{"formula": "Si-O bond-breaking step in wet etching of Hf silicate by aqueous HF2⁻ (cluster model SiF3-OHf(OH)3)", "case": "microsolvated by 3 extra waters, 1 mol/L etchant, associative route, not the most favorable path found", "xc": "r2SCAN-D4/SMD//B3LYP-D4", "remark": "this method missed its lab check; the metal has fewer neighbors than in many solids, so may react far more easily than its film; the metal may hold too few waters; forms with a further bridge, which can be much lower, were left out", "maximum Gibbs energy rise from the reactants or any minimum to a later transition state at 25 °C [kJ mol⁻¹]": 54.0}
{"formula": "Si–N bond cleavage by HF at SiF2-NH in the SiF2NH(SiH2NH) ring (silicon nitride cluster model) in aqueous solution", "case": "microsolvated by 3 additional waters, etchant at 1 mol L⁻¹, second alternative to the lowest-energy path found, associative mechanism", "xc": "r2SCAN-D4/SMD//B3LYP-D4", "remark": "this method missed its lab check; ωB97M-V's Si-N barriers are far below those from measured etch rates", "maximum Gibbs energy rise from the reactants or any minimum to a later transition state at 25 °C [kJ mol⁻¹]": 53.6}
{"formula": "reaction of the H2PO4⁻ anion with Zr(OH)3–OZr(OH)3 (model compound for ZrO2) that cleaves the Zr–O linkage in water", "case": "3 extra explicit H2O, [etchant] = 1 M, incoming ligand coordinates to the metal first", "xc": "ωB97M-V/SMD//B3LYP-D4", "remark": "this method missed its lab check; the metal has fewer neighbors than in many solids, so may react far more easily than its film; the metal may hold too few waters; ωB97M-V's barriers on metals are below measured ones; forms with a further bridge, which can be much lower, were left out", "maximum Gibbs energy rise from the reactants or any minimum to a later transition state at 25 °C [kJ mol⁻¹]": 46.2, "log₁₀(k_TST/s⁻¹) per bond (25 °C, [etchant] = 1 M)": 4.7}
{"formula": "aqueous cleavage of the Si-Si bond of SiF3-SiH2PH2 (a cluster model of phosphorus-doped silicon) by HF", "case": "microsolvated by 3 extra waters, 1 mol/L etchant, associative route, not the most favorable path found", "xc": "ωB97M-V/C-PCM//B3LYP-D4", "remark": "this method missed its lab check", "maximum Gibbs energy rise from the reactants or any minimum to a later transition state at 25 °C [kJ mol⁻¹]": 123.9}
{"formula": "Si-O bond breaking by acid hydrolysis (H3O⁺, aqueous) in the SiF3-OSi(OH)3 cluster model of SiO2", "case": "with 6 extra explicit water molecules and 1 M etchant, via an associative route", "xc": "PBE0-D3(BJ)/SMD//B3LYP-D4", "remark": "this method missed its lab check; probably too high, as the hydronium must stay beside the bond", "maximum Gibbs energy rise from the reactants or any minimum to a later transition state at 25 °C [kJ mol⁻¹]": 43.3, "log₁₀(k_TST/s⁻¹) per bond (25 °C, [etchant] = 1 M)": 5.2}
{"formula": "the aqueous cleavage of the Hf-O bond of Hf(OH)3-OSi(OH)3 (a cluster model of a silicate of Hf) by H3PO4", "case": "3 further explicit waters, etchant at 1 mol/L, an alternative to the lowest path found, a path on which the metal first binds the new group", "xc": "PBE0-D3(BJ)/SMD//B3LYP-D4", "remark": "this method missed its lab check; the metal has fewer neighbors than in many solids, so may react far more easily than its film; the metal may hold too few waters; ωB97M-V's barriers on metals are below measured ones; forms with a further bridge, which can be much lower, were left out", "maximum Gibbs energy rise from the reactants or any minimum to a later transition state at 25 °C [kJ mol⁻¹]": 52.1}
{"formula": "HO2⁻ cleavage of the Si-O bond in Si(CH3)(OH)2-OSi(OH)3, a cluster model of low-k organosilicate glass, in aqueous solution with the O-O bond of HO2⁻ retained", "case": "with 3 extra explicit water molecules and 1 M etchant, via an associative route", "xc": "LC-ωPBE-D3(BJ)/SMD//B3LYP-D4", "remark": "this method missed its lab check", "maximum Gibbs energy rise from the reactants or any minimum to a later transition state at 25 °C [kJ mol⁻¹]": 73.5, "log₁₀(k_TST/s⁻¹) per bond (25 °C, [etchant] = 1 M)": -0.1}
{"formula": "aqueous cleavage of the Zn-O bond of Zn(OH)(H2O)2-OZn(OH)(H2O)2 (a cluster model of an oxide of In, Ga, Zn or Sn, such as IGZO or ITO) by acid hydrolysis with H3O⁺", "case": "3 extra explicit H2O, [etchant] = 1 M, hydrolysis pathway", "xc": "LC-ωPBE-D3(BJ)/SMD//B3LYP-D4", "remark": "this method missed its lab check; the metal has fewer neighbors than in many solids, so may react far more easily than its film; the metal may hold too few waters; ωB97M-V's barriers on metals are below measured ones; forms with a further bridge, which can be much lower, were left out", "maximum Gibbs energy rise from the reactants or any minimum to a later transition state at 25 °C [kJ mol⁻¹]": 38.5, "log₁₀(k_TST/s⁻¹) per bond (25 °C, [etchant] = 1 M)": 6.0}
{"formula": "the aqueous cleavage of the Si-O bond of Si(OSiH3)2(OCH3)-OSiH3 (a cluster model of SiO2) by H3PO4", "case": "3 further explicit waters, etchant at 1 mol/L, associative path", "xc": "PBE0-D3(BJ)/SMD//B3LYP-D4", "remark": "this method missed its lab check; a lower path may exist", "maximum Gibbs energy rise from the reactants or any minimum to a later transition state at 25 °C [kJ mol⁻¹]": 75.5, "log₁₀(k_TST/s⁻¹) per bond (25 °C, [etchant] = 1 M)": -0.4}
{"formula": "Si–O bond cleavage in SiF3-OSiH3 (a cluster model of SiO2) by F⁻ in aqueous solution", "case": "with 4 extra explicit water molecules and 1 M etchant, via an associative route", "xc": "PBE0-D3(BJ)/SMD//B3LYP-D4", "remark": "this method missed its lab check", "maximum Gibbs energy rise from the reactants or any minimum to a later transition state at 25 °C [kJ mol⁻¹]": 34.1, "log₁₀(k_TST/s⁻¹) per bond (25 °C, [etchant] = 1 M)": 6.8}
{"formula": "Zr–O bond cleavage in Zr(OH)3-OZr(OH)3 (a cluster model of ZrO2) by H3PO4 in aqueous solution", "case": "without additional explicit water molecules, etchant 1 mol L⁻¹, route in which the metal binds the incoming group first", "xc": "ωB97M-V/SMD//B3LYP-D4", "remark": "this method missed its lab check; the metal has fewer neighbors than in many solids, so may react far more easily than its film; the metal may hold too few waters; ωB97M-V's barriers on metals are below measured ones; forms with a further bridge, which can be much lower, were left out", "Gibbs free energy of activation ΔG‡ at 25 °C for the greatest climb from the reactants or any previously reached minimum (whether or not on the path) [kJ mol⁻¹]": 58.5, "log₁₀(k_TST/s⁻¹) per bond (25 °C, [etchant] = 1 M)": 2.5}
{"formula": "aqueous oxidation of the Si-Si bond of Si(OH)3-SiH2BH3⁻ (a cluster model of boron-doped silicon) by peracetic acid", "case": "explicit solvation by 3 extra waters, 1 molar etchant, oxidation in more than one elementary step", "xc": "ωB97M-V/C-PCM//B3LYP-D4", "remark": "this method missed its lab check", "maximum Gibbs energy rise from the reactants or any minimum to a later transition state at 25 °C [kJ mol⁻¹]": 101.5, "log₁₀(k_TST/s⁻¹) per bond (25 °C, [etchant] = 1 M)": -5.0}
{"formula": "the aqueous cleavage of the Si-O bond of Si(OH)3-OAs(OH)2 (a cluster model of arsenic-doped oxide) by OH⁻ with N(CH3)4⁺", "case": "3 further explicit waters, etchant at 1 mol/L, its parts already together, associative path", "xc": "LC-ωPBE-D3(BJ)/SMD//B3LYP-D4", "remark": "this method missed its lab check", "maximum Gibbs energy rise from the reactants or any minimum to a later transition state at 25 °C [kJ mol⁻¹]": 41.6, "log10 of the Eyring rate constant per bond (s⁻¹) at 25 °C and 1 M preassociated etchant": 5.5}
{"formula": "aqueous-phase reaction of HF plus H3O⁺ with the zirconium silicate model cluster Zr(OSiH3)2(OH)–OSiH3 that breaks the Zr–O bond", "case": "route starting with metal binding of the new group, in 1 M pre-associated etchant with 3 extra explicit solvent waters", "xc": "ωB97M-V/C-PCM//B3LYP-D4", "remark": "this method missed its lab check; the metal has fewer neighbors than in many solids, so may react far more easily than its film; the metal may hold too few waters; ωB97M-V's barriers on metals are below measured ones; forms with a further bridge, which can be much lower, were left out", "maximum Gibbs energy rise from the reactants or any minimum to a later transition state at 25 °C [kJ mol⁻¹]": 27.3, "log10 of the Eyring rate constant per bond (s⁻¹) at 25 °C and 1 M preassociated etchant": 8.0}
{"formula": "Si(NH2)2(OH)-NHSiH3 + H3PO4 reaction in water (Si–N bond breaking, silicon nitride cluster model)", "case": "with 2 extra explicit water molecules and 1 M etchant, via an associative route", "xc": "ωB97M-V/C-PCM//B3LYP-D4", "remark": "this method missed its lab check; probably overstates the barrier, as another protonated group would leave first; another path, with a much lower barrier, may be taken instead; ωB97M-V's Si-N barriers are far below those from measured etch rates", "maximum Gibbs energy rise from the reactants or any minimum to a later transition state at 25 °C [kJ mol⁻¹]": 40.0, "log₁₀(k_TST/s⁻¹) per bond (25 °C, [etchant] = 1 M)": 5.8}
{"formula": "reaction of the OH⁻ anion with SiH(GeH3)F–GeH3 (model compound for SiGe) that cleaves the Si–Ge linkage in water", "case": "with 3 extra explicit water molecules and 1 M etchant, via an associative route", "xc": "PBE0-D3(BJ)/SMD//B3LYP-D4", "remark": "this method missed its lab check; ωB97M-V's barriers for Ge and SiGe are far above those from measured etch rates", "maximum Gibbs energy rise from the reactants or any minimum to a later transition state at 25 °C [kJ mol⁻¹]": 34.5, "log₁₀(k_TST/s⁻¹) per bond (25 °C, [etchant] = 1 M)": 6.7}
{"formula": "the aqueous cleavage of the Si-N bond of Si(CH2SiH3)(OH)2-NHSiH3 (a cluster model of SiCN) by two HF", "case": "3 further explicit waters, etchant at 1 mol/L, its parts already together, associative path", "xc": "ωB97M-V/C-PCM//B3LYP-D4", "remark": "this method missed its lab check; ωB97M-V's Si-N barriers are far below those from measured etch rates", "maximum Gibbs energy rise from the reactants or any minimum to a later transition state at 25 °C [kJ mol⁻¹]": 44.6, "log10 of the Eyring rate constant per bond (s⁻¹) at 25 °C and 1 M preassociated etchant": 5.0}
{"formula": "the aqueous cleavage of the Si-O bond of Si(CH3)2(OH)-OSiH3 (a cluster model of a low-k organosilicate) by HF with H3PO4", "case": "3 further explicit waters, etchant at 1 mol/L, its parts already together, an alternative to the lowest path found, associative path", "xc": "LC-ωPBE-D3(BJ)/SMD//B3LYP-D4", "remark": "this method missed its lab check", "maximum Gibbs energy rise from the reactants or any minimum to a later transition state at 25 °C [kJ mol⁻¹]": 79.0}
{"formula": "aqueous-phase scission of the Si-N linkage of the cluster Si(NH2)(OH)2-NH2 (model for Si3N4) by HO2⁻, keeping the anion's O-O bond unbroken", "case": "with 3 extra explicit water molecules and 1 M etchant, via an associative route", "xc": "ωB97M-V/SMD//B3LYP-D4", "remark": "this method missed its lab check; ωB97M-V's Si-N barriers are far below those from measured etch rates", "maximum Gibbs energy rise from the reactants or any minimum to a later transition state at 25 °C [kJ mol⁻¹]": 32.9, "log₁₀(k_TST/s⁻¹) per bond (25 °C, [etchant] = 1 M)": 7.0, "common logarithm of the per-bond second-order rate constant k2 in L mol⁻¹ s⁻¹ (Eyring theory, 25 °C, infinite dilution)": 7.0}
{"formula": "aqueous-phase germanium–silicon bond oxidation of Ge(SiH3)3-SiH3 (a model cluster for SiGe) with H2O2 as the oxidant and F⁻ present", "case": "3 further explicit waters, etchant at 1 mol/L, its parts already together, a second alternative to the lowest path found, multistep oxidation", "xc": "ωB97M-V/C-PCM//B3LYP-D4", "remark": "this method missed its lab check; ωB97M-V's barriers for Ge and SiGe are far above those from measured etch rates", "maximum Gibbs energy rise from the reactants or any minimum to a later transition state at 25 °C [kJ mol⁻¹]": 89.6}
{"formula": "the aqueous cleavage of the Ge-O bond of Ge(OH)3-OGe(OH)3 (a cluster model of GeO2) by acid hydrolysis with H3O⁺", "case": "2 further explicit waters, etchant at 1 mol/L, associative path", "xc": "PBE0-D3(BJ)/SMD//B3LYP-D4", "remark": "this method missed its lab check; probably too high, as the hydronium must stay beside the bond", "maximum Gibbs energy rise from the reactants or any minimum to a later transition state at 25 °C [kJ mol⁻¹]": 45.1, "log₁₀(k_TST/s⁻¹) per bond (25 °C, [etchant] = 1 M)": 4.9}
{"formula": "scission of the silicon–oxygen bond of Si(OH)3-OB(OH)2, a cluster model of borosilicate glass, by OH⁻ accompanied by N(CH3)4⁺ in water", "case": "with 3 extra water molecules treated explicitly, 1 mol L⁻¹ preassembled etchant, via an associative pathway", "xc": "PBE0-D3(BJ)/SMD//B3LYP-D4", "remark": "this method missed its lab check", "maximum Gibbs energy rise from the reactants or any minimum to a later transition state at 25 °C [kJ mol⁻¹]": 59.4, "log10 of the Eyring rate constant per bond (s⁻¹) at 25 °C and 1 M preassociated etchant": 2.4}
{"formula": "the aqueous oxidation of the Si-Si bond of Si(SiH3)3-SiH3 (a cluster model of silicon) by H2O2 with HCl", "case": "3 further explicit waters, etchant at 1 mol/L, its parts already together, one-step oxidation", "xc": "ωB97M-V/SMD//B3LYP-D4", "remark": "this method missed its lab check", "maximum Gibbs energy rise from the reactants or any minimum to a later transition state at 25 °C [kJ mol⁻¹]": 127.7, "log10 of the Eyring rate constant per bond (s⁻¹) at 25 °C and 1 M preassociated etchant": -9.6}
{"formula": "Si–H bond scission by NH2O⁻(aq) in the Si(OSiH3)(SiH3)2–H cluster representing the native oxide of Si", "case": "with 3 extra explicit water molecules and 1 M etchant, via an associative route", "xc": "r2SCAN-D4/SMD//B3LYP-D4", "remark": "this method missed its lab check", "maximum Gibbs energy rise from the reactants or any minimum to a later transition state at 25 °C [kJ mol⁻¹]": 56.9, "log₁₀(k_TST/s⁻¹) per bond (25 °C, [etchant] = 1 M)": 2.8}